r2SCAN+rVV10 predicts that SnBi8Se (I4) has an average C_abs/V of a small sphere in water (λ = 400–700 nm) of 7.2 μm² per μm³. r2SCAN meta-GGA predicts that Ba2TaO4 (Pnma) has an average C_abs/V of a small sphere in water (λ = 400–700 nm) of 5.8 μm² per μm³.